Calculated properties

GGA-PBE gives Ba4HgCdSn2 (space group R-3m) a formation energy of -0.60 eV/atom.

LDA predicts that a neutral S-on-Se antisite in CdMgSSe (space group R3m) (28-atom cell, from the pure elements) (remark: doubtful) has a formation energy of -0.39 eV.

GGA-PBE gives the (100) surface of Zr2O2STe (space group P21) (17.4 Å film) (remark: doubtful: it includes the strain energy of another functional's geometry) a surface energy of 0.73 J/m2.

GGA-PBEsol predicts that the In(Y)[0] defect in InN3ScY (space group P3m1, no. 156) (24-atom supercell, elemental reference states) has a formation energy of 3.95 eV.